Simulation summary

Calculations on LuMnO3 (P63cm) with r²SCAN+U yield a bulk modulus of 175 GPa.
With r²SCAN, we obtain for LaFe4Al8 (I4/mmm, No. 139) a bulk modulus of 107 GPa.
With r²SCAN, we obtain for TaRu16Si15 (P4/mmm, No. 123) a bulk modulus of 278 GPa.
Calculations on Ir(OH)3 (P212121, No. 19) with r²SCAN yield a bulk modulus of 105 GPa.
Calculations on Hf2Ti2Pd (I4/mmm, No. 139) with r²SCAN yield a bulk modulus of 125 GPa.
With r²SCAN, we obtain for VMnB2 (Amm2, No. 38) a bulk modulus of 231 GPa.
Calculations on Y2NbPd9 (P4/mmm, No. 123) with r²SCAN yield a bulk modulus of 158 GPa.
Calculations on Sr7Bi8Ru6O42 (P3, No. 143) with r²SCAN yield a bulk modulus of 90 GPa.
With r²SCAN, we obtain for V3Mn4Ga (R-3m, No. 166) a bulk modulus of 86 GPa.
Calculations on Lu13Co18H24 (P4/mmm) with r²SCAN yield a bulk modulus of 120 GPa.
With r²SCAN, we obtain for Hf3W3Tc3Zn (P4mm, No. 99) a bulk modulus of 206 GPa.
With r²SCAN, we obtain for Na4Cu5O10 (C2/m, No. 12) a bulk modulus of 52 GPa.